A surface O atom (bonded to H and Zr, and to Si of the adsorbate; 0.9 Å above the adsorbate-free surface's top heavy atom) beside reacted SiHCl3 (split into Cl2HSi (on O and Zr) and Cl (on Zr)) on ZrO2(-111) (monoclinic, hydroxylated, bridging OH at 4.5 nm⁻²) (adsorbate coverage of 0.75 per nm²) was studied in HSE06 ΔSCF on r²SCAN+rVV10 geometries (remark: its lab check passed, but had no case like this; other products may be lower), where its binding energy Eb of the oxygen 1s level with respect to the vacuum level of the surface without adsorbates (calibrated to one measured line) equals 537.28 eV and its oxygen 1s core-electron binding energy shift (ΔCEBE) from the same level in the substrate equals 2.64 eV.
the reaction Ti(N(CH3)2)Cp(NH)* → Ti(N(CH3)2)(Cp)* + NH* on N/Ti-terminated TiN(100) was studied in rev-vdW-DF2 (remark: this method missed its lab check), where its intrinsic activation energy of the surface step, from the adsorbed reactant equals 2.47 eV.
the reaction RuHOF3* → RuOF3* + H* on Ru(0001) was studied in rev-vdW-DF2 (remark: this method puts whole depositions too far uphill), where its reaction energy at infinite separation of the adsorbed species equals -0.43 eV.
Within ωB97M-V//ωB97X-D3(BJ), the gas-phase dissociative electron attachment e⁻ + C2F5CH2OH → C2F5 + CH2OH⁻ (parent molecule: 2,2,3,3,3-pentafluoro-1-propanol) (remark: not checked against measurements) is found to have a thermodynamic threshold energy at 0 K of 4.17 eV.